Simulation summary

WMoCSi (P3m1) by PBE+SOC => electronic DOS in a window of about ±0.2 eV centered on the Fermi energy 0.356 states/eV per atom, Fermi-surface average of vF 4.181 10⁵ m/s
Nb2AlC MAX phase (P63/mmc), +2.4% uniaxial strain along [0001] by PBE => electronic DOS in a window of about ±0.2 eV centered on the Fermi energy 0.411 states/eV per atom, strain energy 5.689 meV per atom, uniaxial stress (tension positive) 5.378 GPa
rock-salt ScSb (Fm-3m), +1% biaxial strain in the (110) plane by PBE => electronic DOS in a window of about ±0.2 eV centered on the Fermi energy 0.181 states/eV per atom, Fermi-surface average of vF 6.495 10⁵ m/s, strain energy 1.709 meV per atom, avg. in-plane stress (+ = tension) 1.176 GPa, direction-averaged Drude plasma frequency 2.712 eV, bulk resistivity × MFP, directional mean 44.01 10⁻¹⁶ Ω m²
rhombohedral AsAlNSb (No. 160), on the lattice of InAlNSb by r2SCAN => electronic DOS in a window of about ±0.2 eV centered on the Fermi energy 0.423 states/eV per atom, direction-averaged Drude plasma frequency 4.412 eV, in-plane Drude plasma frequency 4.231 eV, c-axis Drude plasma frequency 4.754 eV, bulk resistivity × MFP, directional mean 16.18 10⁻¹⁶ Ω m², bulk resistivity × MFP, basal plane 17.42 10⁻¹⁶ Ω m²
hexagonal InCu2Sb (No. 187) by r2SCAN => electronic DOS in a window of about ±0.2 eV centered on the Fermi energy 0.281 states/eV per atom, Fermi-surface average of vF 10.25 10⁵ m/s, Hill shear modulus 36.72 GPa, Young's modulus (Voigt–Reuss–Hill average) 96.72 GPa, C11 129.3 GPa, C12 84.35 GPa
hcp rhenium (No. 194) by r2SCAN => electronic DOS in a window of about ±0.2 eV centered on the Fermi energy 0.743 states/eV per atom, direction-averaged Drude plasma frequency 7.658 eV, in-plane Drude plasma frequency 6.992 eV, c-axis Drude plasma frequency 8.841 eV, bulk resistivity × MFP, directional mean 6.092 10⁻¹⁶ Ω m², bulk resistivity × MFP, basal plane 7.306 10⁻¹⁶ Ω m²
tetragonal LaNi2P2 (No. 139) by r2SCAN => electronic DOS in a window of about ±0.2 eV centered on the Fermi energy 0.349 states/eV per atom
cubic LiIrGa2 (No. 225), at 9 GPa by PBEsol => electronic DOS in a window of about ±0.2 eV centered on the Fermi energy 0.353 states/eV per atom, Fermi-surface average of vF 8.600 10⁵ m/s, Hill shear modulus 48.35 GPa, Young's modulus (Voigt–Reuss–Hill average) 133.3 GPa, C11 201.4 GPa, C12 174.1 GPa
tetragonal TaRuRhCu (No. 99) by PBEsol => electronic DOS in a window of about ±0.2 eV centered on the Fermi energy 0.436 states/eV per atom, Fermi-surface average of vF 3.837 10⁵ m/s, Hill shear modulus 98.89 GPa, Young's modulus (Voigt–Reuss–Hill average) 262.6 GPa, C11 341.3 GPa, C12 245.5 GPa
B2 WMo by optB88-vdW => electronic DOS in a window of about ±0.2 eV centered on the Fermi energy 0.525 states/eV per atom, Fermi-surface average of vF 6.330 10⁵ m/s, direction-averaged Drude plasma frequency 7.504 eV, bulk resistivity × MFP, directional mean 6.965 10⁻¹⁶ Ω m²
face-centered cubic palladium, +0.75% biaxial strain in the (001) plane by LDA => electronic DOS in a window of about ±0.2 eV centered on the Fermi energy 2.141 states/eV per atom, Fermi-surface average of vF 2.969 10⁵ m/s, direction-averaged Drude plasma frequency 7.486 eV, in-plane Drude plasma frequency 7.472 eV, c-axis Drude plasma frequency 7.513 eV, bulk resistivity × MFP, directional mean 3.998 10⁻¹⁶ Ω m²; vs experiment: unstrained Pd (Fm-3m): plasma energy = 6.5 eV (crystalline, Drude fit), plasma energy = 5.67 eV (from infrared Drude fit, optical)
tetragonal Zr3NbN4 (No. 123) by r2SCAN+D3(BJ)-ATM => electronic DOS in a window of about ±0.2 eV centered on the Fermi energy 0.348 states/eV per atom
hexagonal Ti2InC (No. 194), at 7.5 GPa by PBEsol => electronic DOS in a window of about ±0.2 eV centered on the Fermi energy 0.298 states/eV per atom
AlB2-type vanadium diboride (No. 191), at 10 GPa by LDA => electronic DOS in a window of about ±0.2 eV centered on the Fermi energy 0.367 states/eV per atom, Fermi-surface average of vF 5.355 10⁵ m/s
tetragonal TiWRuIr (No. 99), on the lattice of TiWRuCu by PBE => electronic DOS in a window of about ±0.2 eV centered on the Fermi energy 1.051 states/eV per atom, Fermi-surface average of vF 2.801 10⁵ m/s
rhombohedral diyttrium carbide (No. 166), at 6 GPa by PBEsol => electronic DOS in a window of about ±0.2 eV centered on the Fermi energy 0.919 states/eV per atom, Fermi-surface average of vF 2.366 10⁵ m/s, direction-averaged Drude plasma frequency 2.863 eV, in-plane Drude plasma frequency 3.135 eV, c-axis Drude plasma frequency 2.223 eV, bulk resistivity × MFP, directional mean 15.98 10⁻¹⁶ Ω m²
CdO (Fm-3m) by WC (remark: doubtful) => electronic DOS in a window of about ±0.2 eV centered on the Fermi energy 0.044 states/eV per atom
hexagonal TiRhAl2 (No. 187), on the lattice of TiAgAl2 by r2SCAN => electronic DOS in a window of about ±0.2 eV centered on the Fermi energy 0.797 states/eV per atom, Fermi-surface average of vF 3.160 10⁵ m/s, direction-averaged Drude plasma frequency 4.274 eV, in-plane Drude plasma frequency 4.730 eV, c-axis Drude plasma frequency 3.171 eV, bulk resistivity × MFP, directional mean 10.91 10⁻¹⁶ Ω m²
γ-titanium aluminide (No. 123), at 10 GPa by r2SCAN => electronic DOS in a window of about ±0.2 eV centered on the Fermi energy 0.752 states/eV per atom, Fermi-surface average of vF 4.275 10⁵ m/s, direction-averaged Drude plasma frequency 5.264 eV, in-plane Drude plasma frequency 5.443 eV, c-axis Drude plasma frequency 4.885 eV, bulk resistivity × MFP, directional mean 8.545 10⁻¹⁶ Ω m²
PtCuAl (Imm2) by LDA => electronic DOS in a window of about ±0.2 eV centered on the Fermi energy 0.282 states/eV per atom, Fermi-surface average of vF 9.339 10⁵ m/s, Hill shear modulus 67.57 GPa, Young's modulus (Voigt–Reuss–Hill average) 182.2 GPa, Poisson's ratio νH in the Hill approximation 0.348, longitudinal wave velocity of the polycrystalline aggregate 4.897 km/s
hcp magnesium metal, at 1 GPa by LAK (remark: doubtful) => electronic DOS in a window of about ±0.2 eV centered on the Fermi energy 0.309 states/eV per atom
NaCl-type cadmium telluride by LAK => electronic DOS in a window of about ±0.2 eV centered on the Fermi energy 0.440 states/eV per atom, Fermi-surface average of vF 4.426 10⁵ m/s, E − EZB 249.4 meV per atom
rock-salt scandium monosulfide, +3% biaxial strain in the (111) plane by r2SCAN => electronic DOS in a window of about ±0.2 eV centered on the Fermi energy 0.517 states/eV per atom, Fermi-surface average of vF 7.239 10⁵ m/s, direction-averaged Drude plasma frequency 6.403 eV, in-plane Drude plasma frequency 6.385 eV, c-axis Drude plasma frequency 6.439 eV, bulk resistivity × MFP, directional mean 9.162 10⁻¹⁶ Ω m²
tetragonal HfZr2N3 (No. 139) by r2SCAN => electronic DOS in a window of about ±0.2 eV centered on the Fermi energy 0.291 states/eV per atom, direction-averaged Drude plasma frequency 7.146 eV, in-plane Drude plasma frequency 8.082 eV, c-axis Drude plasma frequency 4.749 eV, bulk resistivity × MFP, directional mean 8.860 10⁻¹⁶ Ω m², bulk resistivity × MFP, basal plane 7.320 10⁻¹⁶ Ω m²
L10 PtZn (No. 123), at 7.5 GPa by PBEsol+SOC => electronic DOS in a window of about ±0.2 eV centered on the Fermi energy 0.211 states/eV per atom, Fermi-surface average of vF 11.11 10⁵ m/s
AgMo3 (P4/mmm) by LAK => electronic DOS in a window of about ±0.2 eV centered on the Fermi energy 0.892 states/eV per atom, Fermi-surface average of vF 3.704 10⁵ m/s
IrO2 (P42/mnm), at 6 GPa by LDA => electronic DOS in a window of about ±0.2 eV centered on the Fermi energy 0.439 states/eV per atom
hexagonal Zr2TaNbN4 (No. 187) by PW91 => electronic DOS in a window of about ±0.2 eV centered on the Fermi energy 0.406 states/eV per atom
fluorite-type AuGa2, +2.4% uniaxial strain along [001], other dimensions held by WC => electronic DOS in a window of about ±0.2 eV centered on the Fermi energy 0.318 states/eV per atom, Fermi-surface average of vF 11.26 10⁵ m/s, strain energy 3.552 meV per atom, uniaxial stress (tension positive) 2.318 GPa
cubic CaAu5 (No. 216) by PBEsol => electronic DOS in a window of about ±0.2 eV centered on the Fermi energy 0.316 states/eV per atom
hexagonal MoVN2 (No. 187), on the lattice of NbVN2 by PBEsol => electronic DOS in a window of about ±0.2 eV centered on the Fermi energy 0.411 states/eV per atom, Fermi-surface average of vF 3.614 10⁵ m/s, direction-averaged Drude plasma frequency 4.191 eV, in-plane Drude plasma frequency 5.071 eV, c-axis Drude plasma frequency 1.120 eV, bulk resistivity × MFP, directional mean 12.21 10⁻¹⁶ Ω m²
hexagonal TaMo2CN2 (No. 187) by rVV10 => electronic DOS in a window of about ±0.2 eV centered on the Fermi energy 0.334 states/eV per atom